Simulation summary

- β-Si3N4(0001) with 6.0 NH2 and 6.0 NH per nm², band of the scissor of CH2 bonded to C and N (mixed with the antisymmetric deformation of CH3 bonded to N; antisymmetric deformation of CH3 bonded to C; one mode per cell) at the reacting site after the step N-Hf(NH2)(NEtMe)2* + NH3 → N-Hf(NH2)2(NEtMe)* + HNEtMe (earlier: Hf(NEtMe)4 binds at N-H and loses NEtMe as HNEtMe, then NH3 replaces the grafted group's NEtMe with NH2, releasing HNEtMe), 1.5 nm² cell: r2SCAN+rVV10 (remark: the product may have lower forms) relative contribution of the named vibration to the band 52 %
- Ir(hfac)(CO)2 + CH3CH2I → Ir(C2H5)(hfac)I(CO)2 (gas phase, oxidative addition), hfac: hexafluoroacetylacetonate: ωB97X-D3(BJ) Hirshfeld charge of Ir in the first reactant 0.10 e, separation between the C and I atoms of the second reactant's reacting bond 2.13 angstrom, Mayer bond order (MBO) of the reactive C–I bond in the second reactant 1.03, C Hirshfeld charge (reaction site, second reactant) -0.08 e
- α-quartz SiO2 in P3221, Ge on Si's site next to interstitial K, charge 0, spin 1/2, about C1 symmetry, nucleus: O with 2 Si at 1.60 to 1.63 Å, 4.32 Å from the atom with the most spin: r2SCAN on HSE06 geometries (remark: this charge is never the stable one) ¹⁷O NQCC -4.72 MHz, local spin population from Voronoi analysis 0.011 electrons
- Pt(111) (clean surface), C atom (in C2H5; bonded to 2 H and C, and to Pt of the surface; one of 2 alike) of the adsorbed product of the step ZnEt* → Zn* + Et* (earlier: ZnEt2 dissociates at its bond to Et), surface concentration Γ = 0.94 nm⁻²: RPBE ΔSCF on r2SCAN+rVV10 geometries (remark: not checked against measurements; the program warned about the relaxation's electronic state; the product may have lower forms) C 1s CLS (reference: C bonded to 3 H and C in gas-phase Et2Zn, work function φ of the adsorbate-free surface added) -1.50 eV
- single Cu adatom at a densely packed step edge of Pd(100): transition-state theory on PBEsol (remark: the same calculation in r2SCAN+rVV10 missed its lab check on barriers) hop frequency per pathway along the bottom of the step at 25 °C 6600 s⁻¹, hop frequency per pathway along the bottom of the step at 100 °C 390000 s⁻¹, hop frequency per pathway along the bottom of the step at 250 °C 4.1e+07 s⁻¹, hop frequency per pathway along the bottom of the step at 400 °C 5.5e+08 s⁻¹
- TiC in Fm-3m, Cl trapped at a vacancy of Ti, Cl next to 5 Ti and 6 C, host C displaced off the lattice sites, including the vacancy's formation, Cl taken from HCl with release of H2, removed Ti referred to the pure element: PBEsol on rescaled r2SCAN geometries (remark: not checked against measurements) heat of solution without zero-point correction 6.19 eV, zero-point-corrected dissolution energy (zero-point term from r²SCAN) 6.21 eV
- fluorinated (-111) surface of monoclinic HfO2 with 18.3 fluorine atoms per square nanometer, one impact of a neutral 25 eV Kr atom, normal incidence, b(F) = 1.14 Å and b(Hf) = 1.30 Å, with F 1.0 Å above and Hf 0.5 Å below the top, Ts = 0 K: PBEsol on r2SCAN geometries (remark: not checked against measurements; one trajectory, not a mean; too near zero to tell its sign) E_final − E_initial (relaxed slab + outgoing species at rest vs. untouched slab + free projectile) 0.02 eV
- nitrogen substituting for oxygen near the interface of amorphous HfO2 on amorphous In3GaZn2O8, at a depth of 2.6 Å in amorphous In3GaZn2O8 from interface 1, with 3 In and 1 Zn nearest neighbors: TASK (remark: one site in one model; shallow levels aren't counted; includes a wider rearrangement of the stack; a more oxidized form may be more stable; its depth differs with its charge) stable charge state at the a-In3GaZn2O8 VBM 5 e, equilibrium defect charge in the n-type limit, EF = EC of amorphous In3GaZn2O8 -1 e
- the gas-phase ligand exchange TaH3F2 + BH3 → TaH4F + BH2F: ωB97M-V//ωB97X-D3(BJ) (remark: not checked against measurements) enthalpy of reaction at 298 K 80.7 kJ mol⁻¹, ΔGr at 1 bar and 100 °C 70.1 kJ mol⁻¹, ΔGr at 1 bar and 200 °C 67.3 kJ mol⁻¹, ΔGr at 1 bar and 300 °C 64.6 kJ mol⁻¹, ΔGr at 1 bar and 400 °C 61.8 kJ mol⁻¹
- aluminum vacancy near the Al2O3/Al0.25Ga0.75N(0001) interface, 6.0 Å into the Al0.25Ga0.75N from interface 1, the Ga face, (0001), of Al0.25Ga0.75N against Al2O3, at a site bonded to 4 N, Fermi level at the VBM of Al0.25Ga0.75N, against fcc Al: HISS (remark: one site in one model; a broken-symmetry spin state; a hybrid's energy for a metal is a doubtful reference; not checked against measurements) E^f (q = +1) 8.51 eV
- zinc blende AlN with Zn on 16.7% of the cation sites and Ge on 16.7% of the cation sites, stress-free, one quasi-random Al32Zn8Ge8N48 cell: r2SCAN+rVV10 Q_Bader(Al), mean 2.49 e, Q_Bader(Ge), mean 2.05 e, Q_Bader(Zn), mean 1.09 e, Q_Bader(N), mean -2.19 e
- step in which adsorbed Al(C2H5)3 and adsorbed NiCl2 react to give adsorbed Al(C2H5)3Cl and adsorbed NiCl on Al-terminated NiAl(100): RPBE//rev-vdW-DF2 (remark: close to its periodic image, so may depend on the cell's size; the barrier may be far too high, as the path may not begin at the reactant's lowest pose; only an estimate, as no saddle converged) energy barrier measured from the isolated adsorbed reactants 0.64 eV
- step in which adsorbed CHCHCCHCCH and adsorbed O react to give adsorbed CHCCHCCHC and adsorbed OH on Rh(100): harmonic transition-state theory on RPBE//rev-vdW-DF2 common logarithm of the rate constant of the forward reaction in s⁻¹ per site, at 200 °C and unit coverages 1.2, common logarithm of the rate constant of the forward reaction in s⁻¹ per site, at 300 °C and unit coverages 3.1, common logarithm of the rate constant of the forward reaction in s⁻¹ per site, at 400 °C and unit coverages 4.5, log10(k_rev/s⁻¹) at 300 °C, per site at unit coverages 2.4
- H2S/zb-ZnS(110) (one molecule per top-layer Zn, 1/3 dissociated into SH and H), band of the bend of SH bonded to three Zn (the higher in wavenumber of 2 such; one mode per cell) at the reacting site after the step S-H* + HfCl4 → S-HfCl3* + HCl, in-plane cell area of 1.2 nm²: rev-vdW-DF2 (remark: not checked against measurements; the product may have lower forms) integrated IR absorption intensity per cell, polarised along the surface normal 1.1 km/mol
- w-AlN, aluminum monovacancy neighboring zinc on the aluminum site, total magnetic moment 2 μB for q = -2 and 1 μB for q = -3, metastable configuration at q = -3: r2SCAN (remark: the pair isn't bound at some charges) mass-weighted lattice relaxation ΔQ between the -2 and -3 charge states 0.99 amu^½ Å, ΔR_max between charge states -2 and -3 0.10 angstrom
- clean RuAl(110), surface Ru atom (bonded to H, 6 Al and 4 Ru, and to C and Ru of the adsorbate; 0.2 Å above the adsorbate-free surface's top heavy atom) beside intact adsorbed (2,4-dimethylpentadienyl)(ethylcyclopentadienyl)ruthenium, surface concentration Γ = 1.00 nm⁻²: r2SCAN on r2SCAN+rVV10 geometries (remark: partly dissociated, with a bond stretched by over 18%) ground-state Bader charge of Ru -1.44 e, Bader charge of Ru with the core hole (hole charge included) -1.34 e
- Al2O3/SiO2 on Si(001), O atom (bonded to 2 Si at 1.63 to 1.66 Å with an angle of 133°; 3.6 Å from the defect's centre; 0.8 Å into the amorphous SiO2 from the Si/SiO2 interface at the channel's upper face) at a Si dangling bond (backed by three Si) (charge 0; spin moment 1 μB; 0.5 Å into the Si from the Si/SiO2 interface at the channel's upper face) in a stack: HSE06 ΔSCF (remark: atoms' shifts narrowly missed their lab check; one small model of the interface; the mean of any spin-split line) O 1s XPS chemical shift from the mean line inside the amorphous SiO2 on the top face of the channel in the defect-free stack -1.07 eV
- SiO2 layer on the (001) surface of silicon, Si atom (bonded to 1 P at 2.29 Å and 3 Si at 2.34 to 2.41 Å; bonded to the added P; 1.9 Å into the Si from the interface) at a Si dangling bond (backed by three Si, a model of the Pb1 centre) with P in place of the Si (charge 0; 0.6 Å into the Si from the interface) in a stack: HSE06 ΔSCF (remark: atoms' shifts narrowly missed their lab check; one small model of the interface; the frozen core made Si's shifts 12% too large in test molecules) Si 2p chemical shift relative to the same atom in the absence of the defect 0.38 eV
- the reaction O2* → 2 O* on Ru(10-15) precovered with 2.2 tmm per nm², 1.35 nm² cell, tmm: trimethylenemethane: harmonic transition-state theory on RPBE//rev-vdW-DF2 (remark: the layer rearranges into a lower form than its reference; an adsorbed state may be short-lived; it may split as it lands; counts from the reactant's rearranged layer; the search may have missed a lower arrangement of the layer; no saddle was found on the path) base-10 logarithm of the forward reaction rate constant in s⁻¹ at 200 °C 13.0, base-10 logarithm of the forward reaction rate constant in s⁻¹ at 300 °C 13.0, base-10 logarithm of the forward reaction rate constant in s⁻¹ at 400 °C 13.1
- reaction Ir(EtCp)(cod)* + O* → Ir(cyclo[CCH2CH2CHCHCH2CH2CH])(EtCp)* + OH* on Ir(211), cod: 1,5-cyclooctadiene: harmonic transition-state theory on r2SCAN+rVV10//rev-vdW-DF2 (remark: the same calculation in rev-vdW-DF2 missed its lab check on barriers; an adsorbate's ring lies on the surface, and has nearly left its metal; the barrier may be far too high, as the path may not begin at the reactant's lowest pose) common logarithm of the rate constant of the forward reaction in s⁻¹ per site, at 200 °C and unit coverages 3.7, common logarithm of the rate constant of the forward reaction in s⁻¹ per site, at 300 °C and unit coverages 5.3, common logarithm of the rate constant of the forward reaction in s⁻¹ per site, at 400 °C and unit coverages 6.4, log10(k_rev/s⁻¹) at 300 °C, per site at unit coverages -8.4
- ordered Hf0.5Zr0.5O2 in #7, strontium on the hafnium site neighboring fluorine on the oxygen site, atomically ordered alloy, global-minimum geometry for each charge state q: DD-r2SCAN (remark: unreliable, as a carrier is only weakly bound; not checked against measurements) lowest eigenvalue of the elastic dipole tensor in charge state -3, with the Fermi level at the VBM (positive for lattice expansion) 12.4 eV, intermediate principal component of the defect elastic dipole in charge state -3, Fermi energy at the valence-band maximum, positive for a defect that expands the host 18.5 eV, P_max(q = -3, EF = E_VBM), largest eigenvalue of the elastic dipole tensor (positive = expansion) 37.5 eV
- acid ionization [Ta(C3H2O4)(C3H3O4)(OH)2(H2O)](aq) ⇌ H⁺(aq) + [Ta(C3H2O4)(C3H3O4)(OH)3]⁻(aq), ligand, in any protonation state: malonate: ωB97M-V/C-PCM//B3LYP-D4 with no outer waters and a literature proton hydration energy (remark: the same calculation in ωB97M-V/SMD missed its lab check) negative base-10 logarithm of the acid dissociation constant at 25 °C -7.0
- cassiterite (SnO2), oxygen monovacancy neighboring gallium on the tin site, charge +2, spin 1/2, about Cs symmetry, nucleus: Sn with 6 O at 2.02 to 2.20 Å, 2.2 Å from the atom with the most spin: PBEsol on HSE06 geometries (remark: the isotropic part lacks core polarization) isotropic component of the tin-119 hyperfine tensor 149 MHz, anisotropic ¹¹⁹Sn hyperfine coupling constant b (A∥ = a + 2b) 4.25 MHz
- As dangling bond (backed by one Al, one Ga and one In) with added O near the interface of Al2O3 on As-terminated In0.5Ga0.5As(001), 0.8 Å deep in In0.5Ga0.5As, measured from interface 2, its As-terminated (001) bottom face adjoining Al2O3: TASK (remark: one site in one model; one charge is only metastable; a lower structure may be missing; the passivant also bonds to other atoms; the same calculation in HSE06 missed its lab check) trap energy ET − EV for the 0/-1 transition, with respect to the In0.5Ga0.5As valence band -0.09 eV